* ZrZn2Ge2 [Cmcm], (1 5 1) facet: RPBE (remark: on (151), C next to Zn, O to Zr) barrier to splitting gaseous CO2 in RPBE 0.63 eV, energy of CO2's fragments side by side in RPBE 0.38 eV, transition-state energy for splitting CO2 in RPBE 0.63 eV
* ScInTe2 [R-3m]: r2SCANh volume 30.9 Å³ per atom
* PbIn2O5 [Pnma]: hybrid DFT (HSE06) calculated least direct gap 1.59 eV, calculated band gap with spin-orbit coupling 1.58 eV, density 7.98 g/cm³, energy above competing phases 99 meV/atom
* ordered MgTe0.5Se0.5 [R3m], (11-20) facet: DFT (r2SCAN) adsorption energy of whole H2 in r2SCAN -0.11 eV
* Y7TaPd40Sn8 [I4/mmm]: DFT-PBEsol shear modulus 56 GPa, Young's modulus 149 GPa
* NaUCl6 [P-31c]: r2SCAN+rVV10 (remark: the magnetic order is undecided) net moment 0.12 μB per atom
* SrSmCoO4 [I4mm]: r2SCAN+U volume 12.2 Å³ per atom
* BaAuSn3 [I4mm], (1 1 2) facet: DFT (r2SCAN) surface energy 0.48 J/m²
* MAX-phase Hf2AlC, (10-11) facet: DFT (r2SCAN) surface energy 2.18 J/m²
* RuRh7 [Fm-3m]: DFT (r2SCAN) volume 13.7 Å³ per atom
* FeAsSe [P2_1/c]: r2SCAN+rVV10 shear modulus 115 GPa, Young's modulus 271 GPa
* HfRh3B [Pm-3m]: DFT (r2SCAN) surface energy of the lowest termination of the easiest face 1.80 J/m², work function of the lowest termination of the easiest face 5.46 eV